First-principles data

Compound	Case	Theory	Remark	Ir 4f7/2 core-level binding energy (CLBE, Fermi-level reference, aligned to one measured peak) [eV]	ΔEB(Ir 4f7/2) relative to the substrate line [eV]	Initial-state Ir 4f7/2 chemical shift referenced to the substrate signal [eV]	Screening component of the substrate-referenced iridium 4f7/2 binding-energy shift [eV]
clean (111) surface of iridium	surface Ir atom (bonded to H and 9 Ir, and to Si of the adsorbate; 0.2 Å above the adsorbate-free surface's top heavy atom; one of 5 alike) beside reacted trisilylamine (split into H3NSi3 (on Ir) and 6 × H (on Ir)), adsorbed at a surface density of 0.98 × 10¹⁴ per cm²	r2SCAN ΔSCF on r2SCAN+rVV10 geometries	its lab check passed, but had no case like this; other products may be lower	60.81	0.00	-0.30	0.30